DFT results

Q: What does PET-OMAD-S (machine-learned potential) give for w-BN (space group P63mc)?
A: The min. optical phonon freq. at Γ (imag. as negative) is 446.9 cm-1.

Task: estimate the DFT-PBE result for CoAl3 (space group P4/mmm) (+2.4% uniaxial strain along [100]).
Answer: min. optical phonon freq. at Γ (imag. as negative) 87.98 cm-1

Q: What does MACE-MPA-0 (machine-learned potential) give for cubic Al4AsP3 (space group P-43m) ((111) plane strained biaxially by -0.75%)?
A: The min. optical phonon freq. at Γ (imag. as negative) is 123.6 cm-1.

Task: estimate the PET-OMat-S (machine-learned potential) result for CdBeSSe (space group R3m).
Answer: min. optical phonon freq. at Γ (imag. as negative) 83.49 cm-1